trigonal Hf2Zr2CN3 (space group P3m1, no. 156) / SG4 / DOS within ~0.2 eV of EF 0.253 states/eV per atom
Lu5In (space group P4/mmm) / HSE06 hybrid DFT / DOS within ~0.2 eV of EF 1.107 states/eV per atom / modulus of rigidity (Hill average) 15.27 GPa / VRH Young's modulus 41.19 GPa / elastic stiffness constant C11 77.52 GPa / elastic stiffness constant C12 25.32 GPa / elastic stiffness constant C13 37.65 GPa